Computed values

Crystal; Symmetry; System; Method; Remark; Result; observed
ZnSe; Fm-3m; -; LDA; -; "D(E) averaged from about 0.4 eV below to about 0.4 eV above E_F 0.381 states/eV per atom; shear modulus (VRH average) 42.36 GPa; Young's modulus (Voigt–Reuss–Hill average) 109.8 GPa; elastic stiffness constant C11 151.9 GPa; elastic stiffness constant C12 58.85 GPa; elastic stiffness constant C44 39.77 GPa"; ZnSe (F-43m): shear modulus = 29 GPa (polycrystal, 298 K), Young's modulus = 70.9 GPa
Cu6InO8; Fm-3m; Cd_In, 1 out of 4; LDA; doubtful: it includes the strain energy of another functional's geometry; substitution energy 2.38 eV; -